Computed values

Compound, Space group, Case, expt., Functional, Result
LiH3SO5, R3, -, -, "a learned potential, harmonic, on a structure that the potential relaxed and DFT didn't", "lowest optical phonon at Γ (negative if imaginary) by a learned potential 16 cm⁻¹; highest phonon at Γ without the LO shift by a learned potential 3037 cm⁻¹; lowest phonon among the waves that double the cell (negative if imaginary) by a learned potential -30 cm⁻¹; most imaginary phonon (negative, or 0 if there is none) by a learned potential -30 cm⁻¹; top of the phonon spectrum by a learned potential 3079 cm⁻¹"
Bi2O2BrCl3, Cm, -, -, "PET-MAD, harmonic (on a structure that the potential relaxed and DFT didn't)", "lowest optical phonon at Γ (negative if imaginary) by a learned potential 31 cm⁻¹; highest phonon at Γ without the LO shift by a learned potential 485 cm⁻¹; lowest phonon among the waves that double the cell (negative if imaginary) by a learned potential 11 cm⁻¹; most imaginary phonon (negative, or 0 if there is none) by a learned potential 0 cm⁻¹; top of the phonon spectrum by a learned potential 501 cm⁻¹; mean phonon frequency by a learned potential 184 cm⁻¹"
Li2CaHfF8, I-4, -, -, hybrid DFT (HSE06), calculated band gap 9.48 eV
RaBa3Ta2O9, P63/m, -, -, r²SCAN+rVV10, volume 17.6 Å³/atom
CoNiSi4, R-3m, -, -, DFT (r2SCAN), density 5.04 g/cm³; energy above competing phases -20 meV/atom; cohesive energy 5.09 eV/atom; states at Fermi level 0.17 per eV per atom
RbCaF3, Pm-3m, -, -, DFT (r2SCAN), net magnetic moment 0.00 μB/atom
KZn2As2, I4/mmm, -, -, DFT (PBEsol), resistivity at 300 K of a square wire 8 nm wide 33.5 μΩ cm
WMnP2, P-3m1, -, -, DFT (r2SCAN), formation energy -0.46 eV/atom
HfB12, Fm-3m, "wavelength: 633, thickness: 10", -, DFT (r2SCAN), yellowness b* -10; chroma C* 22; share of sunlight that a flat surface absorbs 40 %; share of daylight that a film 10 nm thick passes 68 %; width of the hyperbolic range of photon energy 0.00 eV
Nb3Te4, P63/m, -, -, r²SCAN+rVV10, "spin polarisation of the current, negative for the minority spin 0.0 %; root-mean-square Fermi velocity 2.19 10⁵ m/s; lowest plasma frequency of any direction 0.50 eV; resistivity times mean free path 48.8 10⁻¹⁶ Ω m²; resistivity times mean free path, along the best axis 17.9 10⁻¹⁶ Ω m²; resistivity times mean free path, along the worst axis 352.1 10⁻¹⁶ Ω m²"
ScBeAsSe, P3m1, -, -, DFT (r2SCAN), volume 19.2 Å³/atom
BiSnTe, P3m1, -, -, r²SCAN+rVV10, formation energy -0.01 eV/atom
BiPdSe, P213, -, -, r²SCAN with the coupling to phonons, Sommerfeld coefficient γ in r2SCAN 4.88 mJ/(mol K²)
In7GeIrO7, R3m, temperature: 300, -, "Boltzmann equation in PET-MAD, on a structure that the potential relaxed and DFT didn't", "mean lattice thermal conductivity at 300 K by the Boltzmann equation in a learned potential 5.98 W/(m K); lattice thermal conductivity in its best direction at 300 K by the Boltzmann equation in a learned potential 6.27 W/(m K); lattice thermal conductivity in its worst direction at 300 K by the Boltzmann equation in a learned potential 5.83 W/(m K); ratio of the best direction's lattice thermal conductivity to the worst's at 300 K by the Boltzmann equation in a learned potential 1.08; mean lattice thermal conductivity with one isotope of each element at 300 K by the Boltzmann equation in a learned potential 5.98 W/(m K); mean width of the phonons, as a share of their frequency, at 300 K by the Boltzmann equation in a learned potential 2.5 %"
In2MoS2, P-6m2, -, -, "r²SCAN+rVV10, from the Fermi surface", mean plasma frequency 5.06 eV
PdSbTe, P213, -, -, DFT (PBEsol), density 8.49 g/cm³; states at Fermi level 0.44 per eV per atom
LuSBr, Pmmn, -, "density = 5.67 g/cm³ (FeOCl type, X-ray density)", r²SCAN+rVV10, density 5.77 g/cm³; energy above competing phases -16 meV/atom; cohesive energy 5.28 eV/atom
ZrTaWTc3, P3m1, -, -, DFT (r2SCAN), phonon-limited resistivity at 300 K 5.4 μΩ cm
Cu3Si5P8, C2, -, -, "a learned potential, Reuss's bound at 300 K, on a structure that the potential relaxed and DFT didn't", Reuss bulk modulus at 300 K by a learned potential 103.4 GPa
RhPS, P213, -, -, r²SCAN+rVV10, mean electron effective mass 1.54 m_e
SnF2, Fdd2, -, -, DFT (r2SCAN), static dielectric constant 15.2
ZrCl, P-3m1, -, -, "r²SCAN+rVV10, from the optical spectrum", plasma energy of the free electrons 2.27 eV
Y2PI2, P-3m1, -, -, DFT (r2SCAN), phonon-limited resistivity at 300 K 36.8 μΩ cm
PtI2, C2/m, -, -, hybrid DFT (HSE06), calculated least direct gap 2.05 eV
SrPb2I6, P321, -, -, r²SCAN+rVV10, formation energy -1.07 eV/atom
PtB2S4, I4/m, -, -, DFT (r2SCAN), density 4.93 g/cm³; energy above competing phases 26 meV/atom; cohesive energy 4.75 eV/atom
Tl2BrF, I4/mcm, -, -, rev-vdW-DF2, volume 27.8 Å³/atom
orthorhombic perovskite KCdF3, -, -, -, "r²SCAN with independent particles and HSE06's gap, at 589 nm", "birefringence at 589 nm, if that lies below the direct gap 0.001; refractive index at 589 nm, if that lies below the direct gap 1.49"
rutile SnO2, P42/mnm, temperature: 300, "thermal conductivity = 30.3 W/(m K) (ceramic, 311 K, 98% SnO2, bulk density 6.62 g/cm3)", "Boltzmann equation in PET-MAD, on a structure that the potential relaxed and DFT didn't", "mean lattice thermal conductivity at 300 K by the Boltzmann equation in a learned potential 44.91 W/(m K); lattice thermal conductivity in its best direction at 300 K by the Boltzmann equation in a learned potential 59.82 W/(m K); lattice thermal conductivity in its worst direction at 300 K by the Boltzmann equation in a learned potential 37.46 W/(m K); ratio of the best direction's lattice thermal conductivity to the worst's at 300 K by the Boltzmann equation in a learned potential 1.60; mean lattice thermal conductivity with one isotope of each element at 300 K by the Boltzmann equation in a learned potential 47.64 W/(m K); mean width of the phonons, as a share of their frequency, at 300 K by the Boltzmann equation in a learned potential 0.7 %"
Ca3Cu2Al2As4, R-3m, -, -, r²SCAN+rVV10, volume 21.3 Å³/atom
LiGaTeCl2, Pmn21, -, -, DFT (r2SCAN), density 3.35 g/cm³; energy above competing phases 39 meV/atom; cohesive energy 3.16 eV/atom
γ-Ag3SI, -, -, -, r²SCAN+rVV10, "hole mass in the heaviest direction 1.27 mₑ; holes' distance to the next band at their edge 0.71 eV; electrons' least distance to the next band, among the states near their edge 1.65 eV; holes' least distance to the next band, among the states near their edge 0.42 eV; mean mass of the heavier carrier 1.27 mₑ"